bcc niobium, He_i diffusion, path: the lowest for long-range travel by DFT-PBEsol (remark: this method makes the host too soft in shear; an unconfirmed saddle; this method missed its lab check) => strain derivative of the migration barrier for biaxial strain in the (110) plane (tensile positive), minimum over orientations -9 meV/%, highest slope of migration energy vs. tensile biaxial strain in the (110) plane among hop orientations 2 meV/%, minimum strain derivative of the migration barrier over orientations, uniaxial stress along [100] (tensile strain positive) -3 meV/%, highest change in migration barrier per unit tensile strain over all orientations, uniaxial stress along [100] -1 meV/%